Simulation summary

At the DFT (r2SCAN) level, a neutral Te vacancy in Cu3TeS3Cl (R3m) (32-atom cell) shows a mean outward shift of the defect site's first shell of neighbours of -0.207 Å and a largest shift of a host atom of 0.536 Å. At the DFT-PBE level, a neutral vacancy on the oxygen sublattice (next to 2 Ir) in IrWO6 (#123) (simulation box of 32 atoms) shows a mean outward shift of the defect site's first shell of neighbours of 0.126 Å and a largest shift of a host atom of 0.126 Å. According to DFT-PBEsol, a neutral vacancy on the germanium sublattice (next to 1 Ge and 3 Si) in ordered Ge0.4Si0.6 (#12) (simulation box of 30 atoms) has a mean outward shift of the defect site's first shell of neighbours of -0.367 Å and a largest shift of a host atom of 0.640 Å. At the DFT-PBEsol level, a neutral N vacancy in Zr2N (P42/mnm) (24-atom cell) shows a mean outward shift of the defect site's first shell of neighbours of 0.048 Å and a largest shift of a host atom of 0.081 Å. According to DFT-PBEsol, a neutral Si-on-C antisite in 2H-SiC (P63mc) (36-atom cell) has a mean outward shift of the defect site's first shell of neighbours of 0.255 Å and a largest shift of a host atom of 0.274 Å. At the DFT (r2SCAN) level, a neutral K vacancy in CsKTl2O2 (P-1) (36-atom cell) shows a mean outward shift of the defect site's first shell of neighbours of 0.250 Å and a largest shift of a host atom of 0.286 Å. According to DFT (r2SCAN), a neutral Ag vacancy in AgCu2Sn (P21/m) (32-atom cell) has a mean outward shift of the defect site's first shell of neighbours of -0.050 Å and a largest shift of a host atom of 0.188 Å. At the DFT-PBE level, a neutral Mn-on-Ca antisite in CaMn2O4 (C2/c) (28-atom cell) shows a mean outward shift of the defect site's first shell of neighbours of -0.049 Å and a largest shift of a host atom of 0.394 Å. At the DFT (r2SCAN) level, a neutral vacancy on the aluminum sublattice in AlBSb2 (#160) (simulation box of 28 atoms) shows a mean outward shift of the defect site's first shell of neighbours of -0.316 Å and a largest shift of a host atom of 0.410 Å. According to PBE+D3(BJ), a neutral vacancy on the indium sublattice (next to 1 Ga and 3 S) in ordered In0.5Ga0.5S0.75Se0.25 (#156) (simulation box of 32 atoms) has a mean outward shift of the defect site's first shell of neighbours of -0.383 Å and a largest shift of a host atom of 1.689 Å. At the DFT-PBEsol level, a neutral vacancy on the sulfur sublattice (site 3 of 6) in HgCd5S6 (#8) (simulation box of 24 atoms) shows a mean outward shift of the defect site's first shell of neighbours of -0.230 Å and a largest shift of a host atom of 0.685 Å. At the PBE+D3(BJ) level, a neutral Sn vacancy in SnPt2Se6 (P-3m1) (36-atom cell) shows a mean outward shift of the defect site's first shell of neighbours of -0.087 Å and a largest shift of a host atom of 0.272 Å.